compound & space group & system & method & remark & ²⁹Si principal hyperfine coupling constant (smallest in magnitude) [MHz] & middle principal silicon-29 HFC value by magnitude [MHz] & largest-magnitude principal value of the ²⁹Si hyperfine tensor [MHz] \\
\hline
4H-silicon carbide & - & complex of a C-site vacancy and a Si-site vacancy, 4H polytype, charge -3, spin 1/2, on the hexagonal site of C and the quasi-cubic site of Si, about Cs symmetry, nucleus: Si with 3 C at 1.90 to 1.95 Å, 3.06 Å from the atom with the most spin, mean of 2 alike & HSE06 & the isotropic part lacks core polarization & -48.5 & -52.6 & -79.8 \\
diamond cubic Si & Fd-3m & interstitial Ru, charge 0, spin 1, about Td symmetry, nucleus: Si with 4 Si at 2.33 to 2.35 Å, 4.79 Å from the atom with the most spin, mean of 4 alike & HSE06 & the isotropic part lacks core polarization & 4.68 & 4.68 & 5.14 \\